Calculated properties

RPBE at r2SCAN's lattice gives C on O's site next to interstitial H in monoclinic ZrO2 (space group P21/c) (charge +1, at a 3-fold site of O, C1 symmetry, local vibrational mode: the 2nd highest of 3, a bend or wag of H across its bond to C) a harmonic wavenumber ν̃ of 1332 cm-1.
HSE06 at r2SCAN's lattice predicts that a carbon interstitial next to silicon-site boron (Cᵢ–B_{Si}) in 4H-CSi (space group P6₃mc) (4H polytype, charge +1, Cs symmetry, local vibrational mode: the highest of 5, shared by the defect's B and C) has a harmonic wavenumber ν̃ of 1397 cm-1.
HSE06 at r2SCAN's lattice gives the nitrogen interstitial next to a selenium substitutional (Nᵢ–Se_{Si}) in Si (charge +1, Cs symmetry, local vibrational mode: the 3rd highest of 3, mostly of atoms other than the defect's N) a harmonic vibrational frequency (64-site supercell, single k-point) of 610 cm-1.
r2SCAN+rVV10 predicts that the band of the antisymmetric Mo-Cl stretch of Cl bonded to Mo (one mode per cell) at the reacting site after the step O-MoCl4* + H2O + H2O → O-MoCl3(OH)* + HCl + H2O (earlier: MoCl5 binds at O-H and loses Cl as HCl) on α-cristobalite SiO₂(101) surface with 4.9 single silanol groups per nm² (1.6 nm² surface cell) (remark: such values missed their lab check in r2SCAN+rVV10; the product may have lower forms; less sure, as it couples to atoms that were held) has a band position (harmonic approximation) of 369 cm-1 and an ω_harm (D in place of H) of 367 cm-1.